DFT results

r2SCAN+rVV10 gives BiScS3 [Pnma] an electrons' distance to the next band at their edge of 0.48 eV, a holes' least distance to the next band, among the states near their edge of 0.00 eV, a hole mass in the lightest direction of 0.93 mₑ, a hole mass in the heaviest direction of 2.16 mₑ, a distance from the holes' edge to the other spin's of 0.00 eV and a holes' distance to the next band at their edge of 0.19 eV. r2SCAN+rVV10 gives BiGdSe₃ [Pnma, orthorhombic] an electrons' distance to the next band at their edge of 0.34 eV, a holes' least distance to the next band, among the states near their edge of 0.00 eV, a hole mass in the lightest direction of 0.37 mₑ, a hole mass in the heaviest direction of 3.39 mₑ, a distance from the holes' edge to the other spin's of 0.00 eV and a holes' distance to the next band at their edge of 0.18 eV. r²SCAN gives Y2Te5O13 [P-1] an electrons' distance to the next band at their edge of 0.18 eV, a holes' least distance to the next band, among the states near their edge of 0.09 eV, a hole mass in the lightest direction of 1.38 mₑ, a hole mass in the heaviest direction of 6.11 mₑ, a distance from the holes' edge to the other spin's of 0.00 eV and a holes' distance to the next band at their edge of 0.26 eV. r2SCAN+rVV10 predicts that Ga₂GeTe [I-42d, tetragonal] has an electrons' distance to the next band at their edge of 0.53 eV, a holes' least distance to the next band, among the states near their edge of 0.00 eV, a hole mass in the lightest direction of 0.29 mₑ, a hole mass in the heaviest direction of 0.36 mₑ, a distance from the holes' edge to the other spin's of 0.00 eV and a holes' distance to the next band at their edge of 0.00 eV. r2SCAN+rVV10 gives 2H-cadmium iodide an electrons' distance to the next band at their edge of 2.76 eV, a holes' least distance to the next band, among the states near their edge of 0.00 eV, a hole mass in the lightest direction of 0.69 mₑ, a hole mass in the heaviest direction of 2.56 mₑ, a distance from the holes' edge to the other spin's of 0.00 eV and a holes' distance to the next band at their edge of 0.26 eV.